First-principles data

Within PBEsol, β-magnesium pyrovanadate (+1.6% strain along [100], no Poisson relaxation) (remark: without LO-TO splitting) is found to have a highest optical phonon frequency at Γ of 1015 1/cm. Au2CuAgIn8 (space group I4/mmm) was studied in MACE-MPA-0 (machine-learned potential), where its polycrystalline shear wave velocity equals 1.391 km/s and its Debye temperature from elastic constants equals 161.0 K. ordered Na0.5Li1.5BeTeS (space group Cm) was studied in HSE06 (remark: doubtful: the cell and its end members may not have kept one structure), where its mixing energy relative to NaLi3Be2S4 and NaLi3Be2Te4 in the Cm structure equals 20.15 meV/atom. MoCoRh5In (space group Pmmm) was studied in HSEsol, where its calculated band gap equals 0.00 eV. Within r2SCAN, half-Heusler CoNbSb is found to have a theoretical density of 8.673 g/cm³, an average nearest-neighbor distance of 2.572 Å, a cell length a of 5.940 Å and an average distance from the Nb site to its 4 nearest neighbors of 2.572 Å. When CoNbSb (F-43m) is measured, the density is 8.866 g/cm³ (half-Heusler, polycrystal, from lattice constant, hot pressed at 1100 C, X-ray density) and a = 5.901 Å (half-Heusler, polycrystal, hot pressed at 900 C, trace Nb3Sb, X-ray diffraction). Within r2SCAN, InGa5P5Sb (space group P3m1) is found to have an atomic volume of 22.5 A^3/atom. HfTi2Sn (space group Pmmm) was studied in HSE06, where its atomic volume equals 19.2 A^3/atom. Within PBEsol, TiOs2Ge (space group Fm-3m) is found to have an atomic volume of 13.9 A^3/atom. Within r2SCAN, Pt2Cu3Al3 (space group P-62m) (in the Ni2Cu3Al3 lattice) is found to have an electron-phonon resistivity at 300 K of 9.5 μΩ cm. Mg2GeO4 (space group Imma) (+2% uniaxial strain along [001]) was studied in r2SCAN, where its minimum optical phonon frequency ω_min at the Γ point (imaginary modes negative) equals 158.4 1/cm. SrTiNiAs2 (space group I-4m2) was studied in PET-OMat-S (machine-learned potential), where its heat of formation equals -0.87 eV/atom. Within rev-vdW-DF2, ScTiIr2 (space group Cmmm) (in the ScHfIr2 lattice) is found to have a density of states N(E) averaged over approximately EF ± 0.2 eV of 0.702 states/eV per atom and a ⟨vF⟩ of 3.922 10⁵ m/s. Within PET-OMat-S (machine-learned potential), GaAl2B2N5 (space group Imm2) is found to have a Debye temperature from elastic constants of 975.7 K. germanium diselenide (space group P6_3mc) ((0001)-plane biaxial strain: -4.5%) was studied in vdW-DF-cx (remark: without LO-TO splitting), where its highest optical phonon frequency at Γ equals 258 1/cm. Within PBEsol, BeHgCdS3 (space group Imm2) (remark: doubtful) is found to have a low-frequency dielectric constant of 13.6. ThTeF2 (space group Pmmn) was studied in PBEsol, where its Debye temperature from elastic constants equals 267.6 K. PtPbSeTe (space group Pmn2_1) was studied in r2SCAN+rVV10, where its heat of formation equals -0.31 eV/atom. Within PET-OMAD-S (machine-learned potential), SnSi11 (space group Pmm2) is found to have a heat of formation of 0.04 eV/atom. ordered In0.5Ga2.5BSb4 (space group R3m) was studied in PBEsol, where its minimum optical phonon frequency ω_min at the Γ point (imaginary modes negative) equals 23.00 1/cm. Within PET-OMAD-S+D3(BJ) (machine-learned potential), Mg4Si3GeN8 (space group P1) is found to have an atomic volume of 10.7 A^3/atom. CaAgAl4Ge2 (space group R-3m) was studied in PBEsol, where its minimum optical phonon frequency ω_min at the Γ point (imaginary modes negative) equals 64.85 1/cm. ordered RuAl0.75In2.25 (space group P1) was studied in PBEsol, where its polycrystalline shear wave velocity equals 2.679 km/s and its Debye temperature from elastic constants equals 323.5 K. Within PET-OMat-S (machine-learned potential), Hg3S2Se (space group P31m) is found to have a minimum optical phonon frequency ω_min at the Γ point (imaginary modes negative) of 23.88 1/cm. BeCu2SnSe2S2 (space group C2) was studied in GW (G0W0@r2SCAN), where its calculated band gap equals 1.12 eV. Within HSE06, ordered Rb3TeSe0.5S0.5 (space group P3) (remark: doubtful: it includes the strain energy of another functional's geometry) is found to have a heat of formation of -1.08 eV/atom. Within SCAN, Sc3SnO (space group Pm-3m) (in the La3SnO lattice) is found to have a density of states N(E) averaged over approximately EF ± 0.2 eV of 1.616 states/eV per atom. TiNbMoCu (space group F-43m) was studied in HSEsol, where its minimum optical phonon frequency ω_min at the Γ point (imaginary modes negative) equals 181.2 1/cm. Within LDA, RuCu8 (space group I4/mmm) is found to have a density of states N(E) averaged over approximately EF ± 0.2 eV of 0.694 states/eV per atom. WC-type zirconium monotelluride (uniaxially strained by +1.5% along [11-20]) was studied in WC (remark: without LO-TO splitting), where its highest optical phonon frequency at Γ equals 203 1/cm. Within r2SCAN, LiVS3 (space group Cm) is found to have an avg. 1NN shell distance (S site) of 2.238 Å. Within AM05, HgSnBiAs (space group I2_12_12_1) is found to have a heat of formation of 0.07 eV/atom. HfTiNbN3 (space group I4mm) was studied in PBEsol+DMFT, where its largest long-lived d-shell local moment in the paramagnetic state equals 0.103 μB, its maximum short-time (τ = 0) d-shell moment equals 1.602 μB and its effective mass enhancement equals 1.142.